Task: estimate the PBEsol result for B3As2Sb in Imm2 (+2.4% biaxial strain in the (010) plane).
Answer: lowest optical phonon at the zone centre (negative if imaginary) 138.0 cm⁻¹

Q: What does MACE-MPA-0 (machine-learned potential) give for WTiP in Pmmn, #59?
A: The energy of formation is -0.64 eV per atom.